First-principles data

Cu(111) (clean surface), surface Cu atom (bonded to 9 Cu, and to O of the adsorbate; 0.1 Å above the adsorbate-free surface's top heavy atom; one of 2 alike) beside the adsorbed product of the step OH* → O* + H* (earlier: OH is adsorbed alone), surface concentration Γ = 1.14 nm⁻² / r²SCAN ΔSCF on r²SCAN+rVV10 geometries (remark: the product may have lower forms) / Cu 2p3/2 core-level binding energy (CLBE, Fermi-level reference, aligned to one measured peak) 932.39 eV / Cu 2p3/2 core-level shift with respect to the substrate line -0.41 eV / initial-state term of ΔE_B(Cu 2p3/2) relative to the substrate line -0.11 eV / relaxation contribution to the Cu 2p3/2 chemical shift with respect to the substrate peak -0.30 eV
bare Cu2O(111), surface Cu atom (bonded to H and 2 O; 0.6 Å below the adsorbate-free surface's top heavy atom) beside reacted SiH4 (split into SiH3 (on Cu and O) and H (on Cu)), coverage 0.81 per nm² / HSE06 ΔSCF on r²SCAN+rVV10 geometries (remark: its lab check passed, but had no case like this; another termination may be more stable; the surface is metastable, as it has a lower form; includes a rearrangement of the slab; its calibration, in a metal, may not carry over; other products may be lower; less sure for a transition metal in a compound) / E_B(Cu 2p3/2) (adsorbate-free surface E_vac = 0, calibrated to one experimental line) 937.61 eV